First-principles data

Calculations on NiFeB2 (Pmc2_1) (-1.6% [010] uniaxial strain) with PET-OMat-S (machine-learned potential) yield an average volume per atom of 8 Å³/atom.
Calculations on NbFePb2O6 (P4/mmm) (+1.6% [001] uniaxial strain) with PBEsol yield a DOS near EF (about ±0.2 eV) of 0.308 states/eV per atom, a spin polarization near the Fermi level of -43.31 %, a largest on-site spin moment of 3.209 μB, an elastic strain energy of 0.521 meV/atom and an applied uniaxial stress (σ > 0 for tension) of 0.963 GPa. As measured, unstrained PbFe0.5Nb0.5O3 (alloy, rhombohedral perovskite, R3) has an ordered moment of 2.55 μB (polycrystal, for Fe, 4.2 K, neutron diffraction).